r2SCAN shifted to the HSE06 gap run on Mg3(BO3)(OH)3 [P63/m] finished: onset of direct absorption at 1 per μm = 5.66 eV, calculated onset above band gap = 0.35 eV, onset of direct absorption at 10 per μm = 5.93 eV, direct absorption at 589 nm = 0.00 per μm, efficiency of an ideal solar cell 0.5 μm thick by direct absorption = 0.0 %
r²SCAN run on Ca2MgZn [P4/mmm] finished: wavelength (dip in reflectance) = 570 nm, reflectance (dip in reflectance) = 57 %
HSE run on Rb2Co2PdS4 [C2/m] finished: calculated least direct gap = 2.06 eV
r2SCAN+rVV10 run on RbAgPS3 [C2/m] finished: hole mass (along b) = 0.64 m_e, hole mass (at 12° from the normal to the ab plane) = 2.2 m_e, hole mass (at 12° from a) = 3.0 m_e
r²SCAN run on CaBiVO5 [P21/c] finished: hole mass (at 7° from c) = 1.5 m_e, hole mass (along b) = 4.5 m_e, hole mass (at 7° from the normal to the bc plane) = 20 m_e
r²SCAN run on Ti8C4O3N [R-3m] finished: volume = 9.9 Å³/atom
r²SCAN run on YNiSn [P-62m] finished: states at the Fermi level = 0.36 per eV per atom
r²SCAN run on CaRuB4 [Pbam] finished: formation energy = -0.44 eV/atom
r2SCAN+U run on Li3Al2VO6 [C2/m] finished: electron mass (at 7° from a) = 6.7 m_e, electron mass (along b) = 20 m_e
HSE run on CuAlCr4Se8 [F-43m] finished: calculated band gap = 1.13 eV
r²SCAN run on RhPd3B2 [Pm] finished: field gradient Vzz (Rh) = 1.44 ×10²¹ V/m², field gradient's asymmetry (Rh) = 0.42
r²SCAN run on CeRu2Al10 [Cmcm] finished: permittivity at 633 nm (ε1) = 8.1, permittivity at 633 nm (ε2) = 30
r²SCAN run on Zr3RhPt2ZnAl2 [Amm2] finished: elastic constant (C44) = 61.3 GPa, elastic constant (C55) = 81.0 GPa, elastic constant (C66) = 77.6 GPa
r²SCAN run on GdZn12 [I4/mmm] finished: mean Bader basin volume (Gd) = 18.1 Å³, mean Bader basin volume (Zn) = 14.9 Å³
r²SCAN run on Hf4ZnAl [C2/m] finished: unscreened plasma energy of free electrons = 3.96 eV, least unscreened plasma energy over polarisations = 2.66 eV, lowest plasmon = 16.46 eV, sunlight absorbed by an opaque piece = 45 %, daylight through a 10 nm film = 17 %, width of hyperbolic range = 0.00 eV
r²SCAN run on Ni8Al2Sb [C2/m] finished: absorption of a small sphere in water (400 to 700 nm) = 23 μm²/μm³, absorption of a small sphere in water (700 to 1350 nm) = 5.0 μm²/μm³
r²SCAN run on Sr2Rh3PtGa4 [P-4m2] (remark: metallic, and in good metals electrons carry most of the heat) finished: bulk over shear modulus = 3.10, longitudinal sound speed = 4.30 km/s, transverse sound speed = 2.04 km/s, mean sound speed = 2.30 km/s, Debye temperature = 256 K, minimum lattice thermal conductivity = 0.65 W/(m K)
r2SCAN+U+rVV10 run on RbTl2MoCl8 [P2/m] finished: band centre from the valence band top (filled shells, Mo 4d) = -3.24 eV, electrons per atom (filled shells, Cl 3p) = 5.4, band centre from the valence band top (filled shells, Cl 3p) = -2.72 eV
r²SCAN run on La6RhIr [P-31c] finished: interband ε2 (0.5 eV) = 64, interband ε2 (0.75 eV) = 48, interband ε2 (1 eV) = 39, interband ε2 (1.25 eV) = 31, interband ε2 (1.5 eV) = 25, interband ε2 (2 eV) = 15
r²SCAN run on W2Fe3Si [P63/mmc] (remark: metallic, and in good metals electrons carry most of the heat) finished: bulk over shear modulus = 1.74, longitudinal sound speed = 5.83 km/s, transverse sound speed = 3.32 km/s, mean sound speed = 3.69 km/s, Debye temperature = 472 K, minimum lattice thermal conductivity = 1.3 W/(m K)
r²SCAN run on Pb3O(OH)2I2 [C2/m] finished: electron mass (at 5° from c) = 0.34 m_e, electron mass (along b) = 0.37 m_e, electron mass (at 5° from the normal to the bc plane) = 1.1 m_e
HSE run on GaP3O9 [Cc] finished: calculated least direct gap = 7.30 eV, calculated band gap with spin-orbit coupling = 7.26 eV
r²SCAN run on Ni3ZnSi5 [C2/c] finished: electrons per atom (filled shells, Ni 3d) = 8.9, band centre from the Fermi level (filled shells, Ni 3d) = -3.23 eV, electrons per atom (filled shells, Zn 3d) = 9.9, band centre from the Fermi level (filled shells, Zn 3d) = -7.65 eV, electrons per atom (filled shells, Si 3p) = 2.9, band centre from the Fermi level (filled shells, Si 3p) = -4.66 eV
r²SCAN run on LaIn2Al [P4/mmm] finished: mean Bader charge (La) = 1.16 e, mean Bader charge (In) = -0.44 e, mean Bader charge (Al) = -0.28 e
r2SCAN+rVV10 run on PbEuBr4 [R-3m] finished: magnetisation = 0.39 T, spin polarisation at Fermi level = 73 %
r2SCAN+rVV10 run on Cs3SbBr7 [P4/mbm] finished: band centre from the valence band top (filled shells, Br 4p) = -1.99 eV
r²SCAN run on SrPd4Ag8 [I4/mmm] finished: states at the Fermi level per eV per atom of its element (Sr 4d) = 0.24, states at the Fermi level per eV per atom of its element (Pd 4d) = 0.24, states at the Fermi level per eV per atom of its element (Ag 4d) = 0.041
r2SCAN+rVV10 run on La6IrP2Se3 [C2/m] (remark: metallic, and in good metals electrons carry most of the heat) finished: bulk over shear modulus = 1.93, longitudinal sound speed = 4.37 km/s, transverse sound speed = 2.42 km/s, mean sound speed = 2.69 km/s, Debye temperature = 265 K, minimum lattice thermal conductivity = 0.56 W/(m K)
r2SCAN+rVV10 run on Cs2Pb2Te3 [C2/c] finished: energy above hull = 4 meV/atom, cohesive energy = 3.02 eV/atom, density = 5.91 g/cm³, formation energy with spin-orbit coupling = -0.798 eV/atom
r²SCAN run on Sr8InGa2 [C2/m] finished: volume = 39.4 Å³/atom
r²SCAN run on FeNi4Pt [Cmmm] finished: field gradient Vzz (Fe) = 1.75 ×10²¹ V/m², field gradient's asymmetry (Fe) = 0.15
r2SCAN+rVV10 shifted to the HSE06 gap run on Rb3NaU3S8 [R-3m] finished: calculated onset above band gap = 0.15 eV, onset of direct absorption at 10 per μm = 2.58 eV, direct absorption at 589 nm = 0.00 per μm, efficiency of an ideal solar cell 0.5 μm thick by direct absorption = 11.4 %